Simulation summary

* HfTb$_{3}$S$_{6}$ [P2$_{1}$/m, #11]: r2SCAN+rVV10 largest principal plasma frequency 1.81 eV, ratio of the highest to the intermediate plasma energy ħω_p 1.5
* Dy5Se6S [C2/m]: r2SCAN+rVV10 largest principal plasma frequency 3.24 eV, ratio of the highest to the intermediate plasma energy ħω_p 2.3
* Nb4NiP [P4/mcc]: r2SCAN+rVV10 largest principal plasma frequency 3.46 eV, ratio of the highest to the intermediate plasma energy ħω_p 1.3
* Ga$_{2}$Er$_{7}$Si$_{6}$ [Immm, #71]: r2SCAN+rVV10 largest principal plasma frequency 4.82 eV, ratio of the highest to the intermediate plasma energy ħω_p 2.4
* In$_{4}$Os$_{2}$Sc$_{5}$ [Pbam, #55]: r2SCAN+rVV10 largest principal plasma frequency 4.46 eV, ratio of the highest to the intermediate plasma energy ħω_p 1.6
* Ga$_{2}$Er$_{11}$Si$_{10}$ [Immm, #71]: r2SCAN+rVV10 largest principal plasma frequency 5.09 eV, ratio of the highest to the intermediate plasma energy ħω_p 2.7
* Ni$_{27}$Sm$_{12}$Sb$_{20}$ [Pmm2, #25]: r2SCAN+rVV10 largest principal plasma frequency 3.59 eV, ratio of the highest to the intermediate plasma energy ħω_p 1.6
* OsSc$_{2}$C$_{2}$ [Pnma, #62]: r2SCAN+rVV10 largest principal plasma frequency 3.32 eV, ratio of the highest to the intermediate plasma energy ħω_p 1.4
* Os$_{3}$Sc$_{13}$Te$_{8}$ [P$\bar{4}$n2, #118]: r2SCAN+rVV10 largest principal plasma frequency 1.26 eV, ratio of the highest to the intermediate plasma energy ħω_p 1.0
* Nb$_{8}$NiPTe$_{8}$ [Pba2, #32]: r2SCAN+rVV10 largest principal plasma frequency 3.04 eV, ratio of the highest to the intermediate plasma energy ħω_p 4.8